HSE run on zinc blende Ge₀.₅Si₀.₅ [F-43m, cubic], vanadium incorporated on the Si sublattice finished: nearest-neighbour V–Ge distance, charge state -1 = 2.44 Å, off-centre displacement of the V atom at charge -1 = 0.12 Å